Computed values

a-InGaZnO4 (low density, 5.24 g/cc), O atom (bonded to 1 In, 1 Ga and 1 Zn; 3.07 Å from the defect) at an O vacancy (charge 0; the missing O was bonded to 2 Ga and 1 Zn; nearest metals Ga at 1.5 Å, Ga at 1.6 Å, Zn at 1.9 Å, Zn at 3.1 Å and Ga at 3.7 Å) by r²SCAN (remark: such values missed their lab check; a learned potential made the glass) → C_Q (e²qQ/h) of ¹⁷O 4.74 MHz, quadrupole asymmetry parameter η 0.83